First-principles data

ordered Hf0.75Zr0.25Se1.25Te0.75 in Cm; rVV10; length of lattice vector a 26.87 Å; unit-cell parameter b 3.877 Å; cell length c 6.703 Å; β angle of the conventional unit cell 103.7 °
GaAl5P5As in Pm; r²SCAN; length of lattice vector a 6.743 Å; unit-cell parameter b 3.896 Å; cell length c 9.541 Å
Rb2SiH5F in I4mm; HSE06; length of lattice vector a 5.800 Å; cell length c 8.352 Å; calculated density 2.636 g/cm^3; average nearest-neighbor distance 1.903 Å; minimum atomic pair distance r_min 1.582 Å
ilmenite-type ZnTiO3 in R-3, Na substituting for Ti, 1 in 8; r²SCAN; length of lattice vector a 5.104 Å; cell length c 13.99 Å; average bond length at the dopant site (6 nearest neighbors) 2.306 Å; change in average atomic volume 2.152 %
Sc5Pd4Si6 in Immm, Pd-site Ag, 8.33% Ag; r²SCAN; length of lattice vector a 3.985 Å; unit-cell parameter b 9.495 Å; cell length c 13.21 Å; average bond length at the dopant site (11 nearest neighbors) 2.849 Å; change in average atomic volume 0.389 %
K2PdNiH6 in P-3m1, Ni-site Cu, 1 in 6; r²SCAN; length of lattice vector a 5.627 Å; cell length c 4.962 Å; average bond length at the dopant site (6 nearest neighbors) 1.771 Å; change in average atomic volume 0.321 %
KLi2ScSb2 in C2/m; GGA-PBEsol; length of lattice vector a 7.948 Å; unit-cell parameter b 4.592 Å; cell length c 8.256 Å; calculated density 3.763 g/cm^3; average nearest-neighbor distance 2.886 Å; avg. distance from Sc to its 12 NNs 3.061 Å
MgCdZnSe3 in Imm2; r²SCAN; length of lattice vector a 4.167 Å; unit-cell parameter b 4.173 Å; cell length c 17.85 Å
Ti2GaC MAX phase in P63/mmc; r²SCAN; length of lattice vector a 3.068 Å; cell length c 13.36 Å; calculated density 5.412 g/cm^3; average nearest-neighbor distance 2.286 Å; minimum atomic pair distance r_min 2.107 Å [experimental value: a = 3.07, c = 13.52 Å (MAX phase)]
Ti3Cu4 in I4/mmm, Ti-site Pb (10-fold site), 1 in 15; r²SCAN; length of lattice vector a 3.119 Å; cell length c 20.04 Å; average bond length at the dopant site (10 nearest neighbors) 2.773 Å; change in average atomic volume 1.611 %
AsSCl in P3m1; rVV10; length of lattice vector a 3.674 Å; cell length c 5.916 Å; calculated density 3.420 g/cm^3; average nearest-neighbor distance 2.590 Å; avg. distance from S to its 3 NNs 2.513 Å
Ba5Mg in P4/mmm; r²SCAN; length of lattice vector a 4.437 Å; cell length c 17.97 Å; calculated density 3.338 g/cm^3; average nearest-neighbor distance 4.103 Å; minimum atomic pair distance r_min 3.768 Å
NiV2S4 in P-1, vanadium-site Ti, 1 in 10; r²SCAN; length of lattice vector a 3.246 Å; unit-cell parameter b 5.856 Å; cell length c 6.317 Å; average bond length at the dopant site (6 nearest neighbors) 2.407 Å; change in average atomic volume 1.120 %
ordered Ga0.125Al0.875P0.875As0.125 in Cm, Al-site Ge (site 1 of 7), 1 in 14; r²SCAN; length of lattice vector a 25.47 Å; unit-cell parameter b 3.896 Å; cell length c 6.741 Å; average bond length at the dopant site (4 nearest neighbors) 2.423 Å; change in average atomic volume 0.117 %
Hf2SnSe4Te2 in P3m1, Zr substituting for Hf (next to 3 Se and 3 Te), 1 in 8; r2SCAN+D3(BJ); length of lattice vector a 3.853 Å; cell length c 19.35 Å; average bond length at the dopant site (6 nearest neighbors) 2.794 Å; change in average atomic volume 0.091 %
Hf2TiSiC4 in P3m1; HSE06; length of lattice vector a 3.406 Å; cell length c 10.97 Å; calculated density 7.244 g/cm^3; average nearest-neighbor distance 2.019 Å; minimum atomic pair distance r_min 1.904 Å
ordered Mg0.25Cd0.5Hg0.25Te in I-4, Te-site P, 1 in 16; r²SCAN; length of lattice vector a 6.510 Å; cell length c 12.92 Å; average bond length at the dopant site (4 nearest neighbors) 2.504 Å; change in average atomic volume -2.125 %
Zr2MoSi2 in P4/mbm; r²SCAN; length of lattice vector a 6.713 Å; cell length c 3.799 Å
TiTa4Mo in P-1; r²SCAN; length of lattice vector a 4.621 Å; unit-cell parameter b 5.401 Å; cell length c 5.428 Å; calculated density 13.79 g/cm^3; average nearest-neighbor distance 2.753 Å; avg. distance from Ti to its 8 NNs 2.850 Å
pseudobrookite MgTi2O5, Mg-site Ge, 1 in 6; r²SCAN; length of lattice vector a 3.730 Å; unit-cell parameter b 9.784 Å; cell length c 10.08 Å; average bond length at the dopant site (6 nearest neighbors) 2.181 Å; change in average atomic volume 1.333 %
ordered Cd0.8Hg0.2S0.6Se0.4 in Cm; r²SCAN; length of lattice vector a 7.348 Å; unit-cell parameter b 4.242 Å; cell length c 17.48 Å
ZrCo4Ge6 in I-42m; r²SCAN; length of lattice vector a 6.158 Å; cell length c 8.518 Å; calculated density 7.841 g/cm^3; average nearest-neighbor distance 2.342 Å; minimum atomic pair distance r_min 2.283 Å
TaVMoC2 in R3m; r²SCAN; length of lattice vector a 3.042 Å; cell length c 21.41 Å
Zr2TaC2N in P3m1; r²SCAN; length of lattice vector a 3.250 Å; cell length c 7.948 Å
GeAs2Te4 in R-3m, As-site Bi, 25% Bi; r2SCAN+rVV10; length of lattice vector a 4.146 Å; cell length c 40.65 Å; average bond length at the dopant site (6 nearest neighbors) 3.126 Å; change in average atomic volume 3.915 %
γ′-Ni3Al, Ni-site Fe, 1 in 24; r²SCAN; length of lattice vector a 3.533 Å; average bond length at the dopant site (12 nearest neighbors) 2.510 Å; change in average atomic volume 0.607 %
ordered MoS0.75Se0.5Te0.75 in Pm, Se-site P (site 2 of 2), 1 in 4; r2SCAN+rVV10; length of lattice vector a 5.763 Å; unit-cell parameter b 3.353 Å; cell length c 13.29 Å; average bond length at the dopant site (3 nearest neighbors) 2.392 Å; change in average atomic volume -1.465 %
Sn2Ge7Si3 in Cm; r²SCAN; length of lattice vector a 15.14 Å; unit-cell parameter b 4.056 Å; cell length c 9.717 Å
Mo2Rh5Co in Amm2; GGA-PBEsol; length of lattice vector a 4.274 Å; unit-cell parameter b 5.382 Å; cell length c 9.328 Å
La5AgSn2 in I4/mmm; r²SCAN; length of lattice vector a 7.283 Å; cell length c 9.237 Å
HfPdGa in P-62c, Ni substituting for Pd (10-fold site), 1 in 12; r²SCAN; length of lattice vector a 7.128 Å; cell length c 6.907 Å; average bond length at the dopant site (10 nearest neighbors) 2.710 Å; change in average atomic volume -0.904 %
zinc-blende BeSe in F-43m, P substituting for Be, 1 in 27; r²SCAN; length of lattice vector a 5.195 Å; average bond length at the dopant site (4 nearest neighbors) 2.524 Å; change in average atomic volume 1.952 %